Calculated properties

PBEsol gives TiIrRhGa (I-4m2) a (ρλ)_avg over directions of 14.48 10⁻¹⁶ Ω m², a resistivity–mean free path product in the basal plane of 84.39 10⁻¹⁶ Ω m², a ρλ product along [001] of 5.451 10⁻¹⁶ Ω m², a ν_VRH of 0.306, a longitudinal sound velocity v_l (polycrystalline) of 5.561 km/s and a speed of sound (shear waves, polycrystal) of 2.939 km/s.